Simulation summary

formula; symmetry; case; theory; result
Al15Ba2Ca2; R-3m; -; DFT-PBEsol; formation energy per atom -0.15 eV atom⁻¹
Hf6C2N3; P-31m; dilute Ge solute; DFT-r2SCAN; "solution energy of Ge on the N site 1.32 eV; solution energy of Ge on the N site at saturation 3.23 eV; relaxation volume of Ge on the N site 18.3 Å^3"